Computed values

| formula | theory | remark | work of separation per unit area [J/m2] |
|---|---|---|---|
| monoclinic TaAs2(100)/γ-Sr2GeSe4(010) | r2SCAN+rVV10 | this method failed a lab check: work of separation | 0.680 |